First-principles data

S3 Se1 Sn4 Te4 (Cm), +2.4% shear, axes [010] and [100]; vdW-DF-cx; density of states N(E) averaged over approximately EF ± 0.4 eV 0.255 states/eV per atom
Au1 Pd3 Sb6 Sn2 (R-3); r²SCAN; density of states N(E) averaged over approximately EF ± 0.4 eV 0.433 states/eV per atom
SnNbPt2Se8 (P2/m); HSE; density of states N(E) averaged over approximately EF ± 0.4 eV 0.212 states/eV per atom
Co4 Cu1 Se8 (F-43m), (111)-plane biaxial strain: -0.5%; r²SCAN; density of states N(E) averaged over approximately EF ± 0.4 eV 0.501 states/eV per atom; strain energy 0.232 meV atom⁻¹; mean in-plane stress σ∥ (positive = tensile) -0.434 GPa
Ba4 Si1 Sn8 Tl1 Zn6 (I-42m); r2SCAN+SOC (remark: doubtful); density of states N(E) averaged over approximately EF ± 0.4 eV 0.243 states/eV per atom
Ag1 Bi1 Te2 (R-3m), initial symmetry R-3m; WC; density of states N(E) averaged over approximately EF ± 0.4 eV 0.236 states/eV per atom
Ir3 O8 Ta1 (R-3); MS0; density of states N(E) averaged over approximately EF ± 0.4 eV 0.397 states/eV per atom
Se8 Sn2 Ta1 Zr1 (P2/m); HSE06+D3(BJ); density of states N(E) averaged over approximately EF ± 0.4 eV 0.138 states/eV per atom
Co6 Mo1 Ni3 Ti2 (R3m); SCAN; density of states N(E) averaged over approximately EF ± 0.4 eV 0.830 states/eV per atom
Mo4 Nb1 V1 (P2_1/m), +2.4% biaxial strain in (001), no Poisson relaxation; GGA-PBEsol; density of states N(E) averaged over approximately EF ± 0.4 eV 0.610 states/eV per atom; strain energy 29.46 meV atom⁻¹; mean in-plane stress σ∥ (positive = tensile) 12.18 GPa
Co1 Ge4 Pd1 Pt6 (Pm); HSE; density of states N(E) averaged over approximately EF ± 0.4 eV 0.204 states/eV per atom
C2 N4 Ti3 Zr3 (Pmm2), -2.4% uniaxial strain parallel to [010]; GGA-PBEsol; density of states N(E) averaged over approximately EF ± 0.4 eV 0.318 states/eV per atom; strain energy 11.08 meV atom⁻¹; applied uniaxial stress (σ > 0 for tension) -13.82 GPa
Se7 Sn5 (P-3m1), cell parameters taken from Sn5Te7; mBEEF; density of states N(E) averaged over approximately EF ± 0.4 eV 0.398 states/eV per atom
C7 Ge8 Si1 (P3m1); r2SCAN+rVV10; density of states N(E) averaged over approximately EF ± 0.4 eV 0.195 states/eV per atom
Lu2 Si1 Zn3 (Fmmm); optB88-vdW; density of states N(E) averaged over approximately EF ± 0.4 eV 0.491 states/eV per atom
Fe1 Sn5 (I4/mcm); HSE12; density of states N(E) averaged over approximately EF ± 0.4 eV 0.443 states/eV per atom; spin polarisation near the Fermi level -3.67 %; max. atomic spin moment ms 3.403 μ_B